| compound | symmetry | functional | remark | enthalpy of mixing ΔH_mix from the Cmmm end members Sr3SnTi2O9 and Sr3SnHf2O9 [meV per atom] |
|---|---|---|---|---|
| Sr3SnHfTiO9 | Amm2 | DFT-PBE | doubtful: it includes the strain energy of another functional's geometry | 2.266 |